SnGe4C (I-4m2), at 3 GPa by HSE06 => D(E) averaged from about 0.2 eV below to about 0.2 eV above E_F 0.073 states/eV per atom
ordered Ca0.5Sr0.5Se0.5Te0.5 (R3m) by WC => ΔH_f -2.0 eV per atom
GaNiPdTi (F-43m) by r2SCAN => mean atomic volume 14 Å3/atom
CoNNi2Pd (P4/mmm) by LDA => total magnetic moment per atom 0.5 μB/atom
AlCo2CuPt2 (P4mm) by LDA (remark: doubtful: it includes the strain energy of another functional's geometry) => ΔH_f -0.2 eV per atom
KLiPRb (P6_3mc) by HSE06 (remark: without LO-TO splitting) => highest phonon wavenumber at q = 0 (without LO–TO splitting) 300 1/cm
CaScCuTe3 (Cmcm) by PET-OMAD-S (machine-learned potential) => mean atomic volume 25 Å3/atom
Cl6HOs (C2/m), at 2 GPa by B1WC => calculated energy gap 1.6 eV
CdCl6Na2Sn (R3) by vdW-DF2 => hole eff. mass (directional harmonic avg.) 2.504 m_0
Ca2HgNSb (P4/mmm) by PET-MAD-S 1.6 (machine-learned potential) => C44 39.97 GPa, Poisson's ratio (Hill) 0.253, speed of sound (longitudinal, polycrystalline) 4.231 km/s, polycrystalline shear wave velocity 2.434 km/s, θ_D^el 288.2 K
ordered In0.25Ga0.75P0.75Sb0.25 (P3m1), at 3 GPa by PET-OMat-S (machine-learned potential) => mean atomic volume 23 Å3/atom
Au2Br6Ru (R-3) by PBE0 => highest spin magnetic moment among all atomic sites 0.781 μB
Ga2Ge (C2/m) by PBEsol (remark: doubtful: the cells may differ in a second way, such as a distortion that only some of them made, so their differences needn't come from the stated change) => mass density 6.502 g/cm3, mean nearest-neighbour distance 2.771 angstrom, unit cell dimension a 5.262 angstrom, b-axis length 2.794 angstrom, cell length c 7.481 angstrom, conventional-cell β 99.96 deg
Al2Ru3W (P4/mmm), -1% biaxial strain in the (100) plane by HSE06 => mean atomic volume 14 Å3/atom
Co4MnSc (F-43m), on the lattice of YMnCo4 by r2SCAN => total magnetic moment per atom 1.7 μB/atom
ordered Zr0.5Ti1.5N (Imma), at 4 GPa by PET-OMat-S (machine-learned potential) => lowest optical phonon frequency at Γ (imaginary shown as negative) -151.6 1/cm
GeSbS3 (R-3) by r2SCAN+D3(BJ) (remark: doubtful: the reference from which the result counts may be unsound) => ΔH_f -0.3 eV per atom
AsAuTe4 (C2/m), at 3 GPa by r2SCAN (remark: without LO-TO splitting) => highest phonon wavenumber at q = 0 (without LO–TO splitting) 162 1/cm
Ba2S3 (Cmc2_1) by WC => ΔH_f -1.7 eV per atom
GdOF (gadolinium oxyfluoride) (P4/nmm) by PBEsol => mass density 8.860 g/cm3, mean nearest-neighbour distance 2.301 angstrom, unit cell dimension a 3.433 angstrom, cell length c 6.116 angstrom, mean distance d_avg of the 13 nearest atoms from the O site 2.713 angstrom; vs measured: GdOF (phase not stated): density = 7.67 g/cm³
AuZnZr2 (P4/mmm) by PET-OMat-S (machine-learned potential) => C44 62.82 GPa, Poisson's ratio (Hill) 0.359
PdV5 (Cmmm), -2.25% uniaxial strain along [001], other dimensions held by SevenNet-l3i5 (machine-learned potential) => lowest optical phonon frequency at Γ (imaginary shown as negative) -39.65 1/cm
Rb3Sc3Se5Te (Cm) by r2SCAN => mean atomic volume 29 Å3/atom
PdPt2Sb2 (R-3m), +1% uniaxial strain along [1-100] by PET-OMat-S (machine-learned potential) => mean atomic volume 20 Å3/atom